Calculated properties

Q: What does r²SCAN give for a single O vacancy near where Al2O3 meets the As-terminated (001) face of GaAs (2.2 Å into the amorphous Al2O3 from interface 1, the upper (001) face of GaAs terminated in arsenic, at a site bonded to 4 aluminum atoms) (remark: one site in one model; a metastable level in HSE06; includes a wider rearrangement of the stack; not converged with the cell's size; the same calculation in HSE06 missed its lab check)?
A: The ε(+1/0) − E_VBM, GaAs is 0.10 eV.

Task: estimate the HSE06 result for the O_As substitutional at a three-Ga-backed As dangling-bond site near the HfO2/GaAs(110) interface (1.1 Å into GaAs from interface 2, bottom GaAs (110) face / HfO2) (remark: one site in one model; a metastable level; the defect moves or rebonds away from this site; includes a wider rearrangement of the stack; the carrier is trapped on other atoms nearby; this method missed its lab check).
Answer: ε(-1/-2) − E_VBM, GaAs 0.30 eV

Task: estimate the HSE06 result for V_As near the interface of coherently strained Al0.25Ga0.75As on GaAs(001) (Al0.25Ga0.75As side of interface 2, d = 7.8 Å, NN = 1 Al + 3 Ga) (remark: one site in one model; one charge is only metastable; this method missed its lab check).
Answer: ε(+3/+1) − E_VBM, GaAs -0.15 eV, E_CBM(GaAs) − ε(+3/+1) 1.40 eV, ε(+3/+1) − E_VBM, Al0.25Ga0.75As -0.01 eV, E_CBM(Al0.25Ga0.75As) − ε(+3/+1) 1.58 eV, ε(+2/+1) − E_VBM, GaAs -0.31 eV and E_CBM(GaAs) − ε(+2/+1) 1.56 eV